Simulation summary

| Formula | Symmetry | Theory | Uranium 5f occupation number per atom | Uranium 5f band centre (filled states only, valence band top at zero) [eV] | Chlorine 3p occupation number per atom | Chlorine 3p band centre (filled states only, valence band top at zero) [eV] |
|---|---|---|---|---|---|---|
| trigonal TlHgUCl6 | P-31c | r2SCAN+rVV10 | 2.7 | -1.99 | 5.2 | -3.25 |